InGaZnO4 (IGZO) [P2/m], O_i-Al_Zn associate, Ga and Zn ordered in rows, charge -1, on the O site with 2 Ga at 1.89 to 1.90 Å and 2 Zn at 1.99 to 2.34 Å, atom: Al with 6 O at 1.76 to 2.27 Å, part of the defect / HSE06 ΔSCF on r²SCAN geometries (remark: such values missed their lab check, which had only other elements) / Al 2p core-level binding energy shift relative to substitutional Al on the Ga site in charge state 0 -1.23 eV
quartz (silica) [P3221], H_i-V_O associate, charge 0, spin 1/2, about C1 symmetry, nucleus: O with 2 Si at 1.61 to 1.62 Å, 1.62 Å from the atom with the most spin / HSE06 (remark: this charge is never the stable one) / ¹⁷O A-tensor eigenvalue of smallest magnitude -51.2 MHz / intermediate-magnitude principal value of the ¹⁷O hyperfine tensor -52.7 MHz / principal component of A(¹⁷O) with the largest absolute value -90.5 MHz / core-polarization contribution to the ¹⁷O isotropic hyperfine coupling constant 9.13 MHz
breakdown of CCHCHCHC already adsorbed on ruthenium (0001) into CHCHCHC* and adsorbed C / optB88-vdW//rev-vdW-DF2 (remark: the same calculation in rev-vdW-DF2 missed its lab check) / activation energy from the adsorbed reactant 1.66 eV